First-principles data

## GaAl3N4 [P6_3mc, No. 186]
r2SCAN results
net magnetic moment μ: 0.00 Bohr magnetons per atom

## KCa4P2I3 [R-3m]
r2SCAN results
net magnetic moment μ: 0.00 Bohr magnetons per atom

## Sr7PbO8 [Fm-3m, No. 225]
r²SCAN+rVV10 results
net magnetic moment μ: 0.00 Bohr magnetons per atom

## Ti2PSe2 [R-3m, No. 166]
r2SCAN results
net magnetic moment μ: 0.00 Bohr magnetons per atom

## La2Ni3CuSb4 [P-4m2, No. 115]
r2SCAN results
net magnetic moment μ: 0.00 Bohr magnetons per atom

## LuZr12C8O8 [R-3m]
r2SCAN results
net magnetic moment μ: 0.00 Bohr magnetons per atom

## RbPb2I5 [I4/mcm]
vdW-DF3-opt2 results
net magnetic moment μ: 0.00 Bohr magnetons per atom

## CuAl(PO4)F [P-1, No. 2]
r2SCAN results
net magnetic moment μ: 0.00 Bohr magnetons per atom

## Cu4Mg8Al3SiSe16 [P-42m, No. 111]
r²SCANh results
net magnetic moment μ: 0.00 Bohr magnetons per atom

## Mg22Ti6O27 [Cmmm, No. 65]
r2SCAN results
remark: the magnetic order is undecided
net magnetic moment μ: 0.01 Bohr magnetons per atom

## GaTi3N3 [P4/nmm, No. 129]
r2SCAN results
net magnetic moment μ: 0.00 Bohr magnetons per atom

## CsNb3O8 [P2_1/m, No. 11]
HSE06 results
net magnetic moment μ: 0.00 Bohr magnetons per atom

## B2 lithium auride
r2SCAN results
net magnetic moment μ: 0.00 Bohr magnetons per atom

## Cd2ZnTe3 [Cc, No. 9]
r²SCAN+rVV10 results
net magnetic moment μ: 0.00 Bohr magnetons per atom

## ScNbN2 [P6_3/mmc, No. 194]
r2SCAN results
net magnetic moment μ: 0.00 Bohr magnetons per atom

## tellurite (tellurium dioxide)
HSE06+D3 results
net magnetic moment μ: 0.00 Bohr magnetons per atom